Task: estimate the r2SCAN+rVV10 result for LiCaSb (Pnma).
Answer: Ca EFG V<sub>zz</sub> 1.00 10²¹ V/m², Ca quadrupolar asymmetry parameter η<sub>Q</sub> 0.33, highest nuclear quadrupole resonance frequency of calcium-43 0.21 MHz and ⁴³Ca quadrupolar coupling constant 0.98 MHz